First-principles data

At the LDA level, the (100) surface of ordered Mg$_{0.5}$Cd$_{0.5}$S$_{0.5}$Se$_{0.5}$ (Pmn2$_{1}$, orthorhombic) (t$_{film}$ = 10.4 Å) shows an electron affinity of 4.17 eV.
According to HSE06, the (001) surface of MoSn2O6 (P42/mnm) (19.4 Å film) (remark: doubtful) has an electron affinity of 4.00 eV.
At the HSEsol level, the (001) surface of Na$_{3}$BrI$_{2}$ (Immm, orthorhombic) (t$_{film}$ = 13.3 Å) shows an electron affinity of 2.39 eV.
According to HSE06, the (11$\bar{2}$0) surface of hexagonal gadolinium oxysulfide (t$_{film}$ = 7.6 Å) has an electron affinity of 1.57 eV.
At the HSE06 level, the (001) surface of CsHgBrI$_{2}$ (P2$_{1}$/m, monoclinic) (t$_{film}$ = 8.2 Å) shows an electron affinity of 3.07 eV.
According to GAM, the (100) surface of lead(II) oxide (P2$_{1}$2$_{1}$2$_{1}$, orthorhombic) (t$_{film}$ = 7.9 Å) has an electron affinity of 2.70 eV.
According to PBEsol, the (100) surface of Fr2RbNbTe4 (I-42m) (13.8 Å film) (remark: doubtful: the cells may differ in a second way, such as a distortion that only some of them made, so their differences needn't come from the stated change) has an electron affinity of 3.75 eV.
According to LDA, the (001) surface of AgGaOS (P2$_{1}$/c, monoclinic) (t$_{film}$ = 11.6 Å) has an electron affinity of 4.88 eV.
According to r2SCAN+rVV10, the (100) surface of Ta$_{2}$AlO$_{6}$ (P4$_{2}$/mnm, tetragonal) (t$_{film}$ = 9.3 Å) has an electron affinity of 4.02 eV.
According to r²SCAN, the (11$\bar{2}$0) surface of KRuTeO$_{6}$ (P312, trigonal) (t$_{film}$ = 7.8 Å) (remark: not the ground state) has an electron affinity of 6.02 eV.
According to r²SCAN, the (100) surface of GeSi2 (I41/amd) (7.8 Å film, hydrogen-capped) has an electron affinity of 3.32 eV.
At the r²SCAN level, the (110) surface of GaAlNAs (P222$_{1}$, orthorhombic) (t$_{film}$ = 3.6 Å) shows an electron affinity of 3.14 eV.
According to WC, the (100) surface of ordered Mg$_{0.5}$Cd$_{0.25}$Zn$_{0.25}$Se (I$\bar{4}$2m, tetragonal) (t$_{film}$ = 11.8 Å) has an electron affinity of 5.24 eV.
According to rVV10, an atomically thin sheet of SbSeCl (C2/m, monoclinic) (4-layer slab) has an electron affinity of 5.26 eV.
At the LDA level, the (0001) surface of cadmium oxide (P6$_{3}$/mmc, hexagonal) (t$_{film}$ = 7.1 Å) shows an electron affinity of 5.26 eV.
At the r2SCAN+D3(BJ)+SOC level, an atomically thin sheet of HfZrSnS$_{6}$ (R3, rhombohedral) (layer count 1) shows an electron affinity of 5.84 eV.
At the EV93 level, the (11$\bar{2}$0) surface of strontium zinc oxide (R$\bar{3}$m, rhombohedral) (t$_{film}$ = 5.7 Å) shows an electron affinity of 1.88 eV.
At the SCAN+rVV10 level, a slab cut parallel to the (010) plane of CaPb$_{2}$Te$_{3}$ (thickness of about 10 Å, with substitution of the outermost Ca by Zn) shows an electron affinity of 4.58 eV.
According to r2SCAN+D4, the (010) surface of ordered Mg$_{0.2}$Cd$_{0.8}$Se (Cm, monoclinic) (t$_{film}$ = 6.4 Å) has an electron affinity of 3.85 eV.
According to BLYP, the (100) surface of NaMg$_{2}$AlS$_{4}$ (I$\bar{4}$2m, tetragonal) (t$_{film}$ = 6.0 Å) has an electron affinity of 3.46 eV.
According to PBEsol+D3(BJ), the (110) surface of ordered Mg$_{0.5}$Zn$_{0.5}$Te (I$\bar{4}$2d, tetragonal) (t$_{film}$ = 11.1 Å) has an electron affinity of 3.49 eV.
At the MGGAC level, the (110) surface of antifluorite Mg2Ge (Fm-3m) (9.0 Å film) shows an electron affinity of 3.00 eV.
According to HSE06, the (010) surface of wolframite indium niobate (t$_{film}$ = 5.8 Å) has an electron affinity of 3.52 eV.
At the LDA level, the (11$\bar{2}$0) surface of HgGa$_{4}$Sb$_{4}$Te (R3m, rhombohedral) (t$_{film}$ = 6.5 Å) shows an electron affinity of 4.69 eV.